Calculated properties

1. amorphous form of Ga2O3, Ga atom (neighbours O at 1.86, 1.88, 1.99 and 2.02 Å; nearest metal Ga at 2.67 Å; 5.07 Å from the defect) with the most spin in its sphere at an O vacancy (charge +1; the missing O was bonded to 3 Ga; nearest metals Ga at 1.9 Å, Ga at 2.2 Å, Ga at 3.1 Å, Ga at 3.1 Å and Ga at 3.2 Å): r²SCAN (remark: a learned potential made the glass; this form is never the stable one in HSE06) net s spin on the atom (in its PAW sphere) 0.051 electrons, net p spin on the atom (in its PAW sphere) 0.062 electrons, net d spin on the atom (in its PAW sphere) 0.019 electrons
2. melt-quenched amorphous InGaZnO4 (quench rate 270 K/ps), In atom (neighbours O at 2.06, 2.06 and 2.11 Å; H at 2.32 Å; nearest metal Ga at 2.72 Å; 2.11 Å from the defect) with the most spin in its sphere at an O vacancy holding one H (charge 0; as H on metal; the missing O was bonded to 2 In and 1 Ga; nearest metals In at 2.0 Å, In at 2.1 Å, Ga at 2.2 Å, Ga at 3.4 Å and In at 3.5 Å): r²SCAN (remark: a learned potential made the glass; the structure isn't a minimum in HSE06; this form is never the stable one in HSE06) net s spin on the atom (in its PAW sphere) 0.092 electrons, net p spin on the atom (in its PAW sphere) 0.080 electrons, net d spin on the atom (in its PAW sphere) 0.006 electrons
3. amorphous In-Ga-Zn oxide (In:Ga:Zn = 5:1:6), In atom (neighbours O at 2.06, 2.07, 2.11, 2.16 and 2.33 Å; nearest metal In at 3.02 Å; 4.61 Å from the defect) at an O vacancy holding one H (charge 0; as H on metal; the missing O was bonded to 1 In, 1 Ga and 1 Zn; nearest metals Zn at 1.7 Å, Ga at 1.8 Å, In at 2.3 Å, Zn at 3.4 Å and Zn at 3.5 Å): LAK on r2SCAN geometries (remark: a learned potential made the glass; it may ionize in a larger cell; this form is never the stable one in HSE06) net s spin on the atom (in its PAW sphere) 0.002 electrons, net p spin on the atom (in its PAW sphere) -0.001 electrons, net d spin on the atom (in its PAW sphere) 0.000 electrons
4. amorphous multicomponent oxide with In, Ga and Zn cations in a mole ratio of 4:1:1, H atom (neighbours Ga at 1.79 Å (which has 4 O), In at 1.84 Å (5 O); nearest O at 2.47 and 2.49 Å) at an O vacancy with one H 4.2 Å away (charge 0; as H on metal; the missing O was bonded to 1 In and 2 Ga; the metals nearest to the vacant site are In at 1.9 Å, Zn at 2.0 Å, In at 2.4 Å, In at 2.5 Å and Ga at 3.4 Å): r²SCAN (remark: a learned potential made the glass; the structure isn't a minimum in HSE06; this form is never the stable one in HSE06) net s spin on the atom (in its PAW sphere) 0.002 electrons
5. a-Ga-Zn-O (cation ratio Ga:Zn = 2:1), Zn atom (neighbours O at 1.95, 1.98, 1.98 and 1.98 Å; nearest metal Zn at 2.96 Å; 3.92 Å from the defect) at an O vacancy (charge +1; the missing O was bonded to 2 Ga and 1 Zn; nearest metals Ga at 1.7 Å, Ga at 1.8 Å, Zn at 2.1 Å, Zn at 3.1 Å and Ga at 3.3 Å): r²SCAN (remark: a learned potential made the glass; this form is never the stable one in HSE06) net s spin on the atom (in its PAW sphere) 0.005 electrons, net p spin on the atom (in its PAW sphere) 0.004 electrons, net d spin on the atom (in its PAW sphere) 0.002 electrons
6. a-Ga-Zn-O (cation ratio Ga:Zn = 1:5), O atom (neighbours Zn at 1.94 Å (which has 4 O), Zn at 1.96 Å (3 O), Zn at 1.99 Å (4 O), Zn at 1.99 Å (4 O); 2.91 Å from the defect) at an O vacancy holding one H (charge 0; as H on metal; the missing O was bonded to 4 Zn; nearest metals Zn at 2.0 Å, Zn at 2.0 Å, Zn at 2.1 Å, Zn at 2.3 Å and Zn at 3.5 Å): HSE06 on r2SCAN geometries (remark: a learned potential made the glass; it may ionize in a larger cell; this form is never the stable one in HSE06) net s spin on the atom (in its PAW sphere) 0.006 electrons, net p spin on the atom (in its PAW sphere) 0.029 electrons